Within PET-MAD (a learned potential), the O diffusion path Pb(on Si0)-Si2+-CH2(on O) (SiO2/Si(111) interface, model C, entry #44, Si-Si = 2.29 Å, Si-O-Si = 139 deg) is found to have a hop reaction energy (E_FS − E_IS) of -0.216 eV and a diffusion barrier of 1.99 eV.

Within PET-MAD (a learned potential), Ge migration along Si⁰–C–NH (C replacing Si¹⁺, NH replacing O) at the Si(110)/SiO2 interface under +1.4% strain (model A, entry 46, Si–Si bond length 2.36 Å, Si–O–Si bond angle 146°) is found to have a hop reaction energy (E_FS − E_IS) of -1.28 eV and a diffusion barrier of 1.17 eV.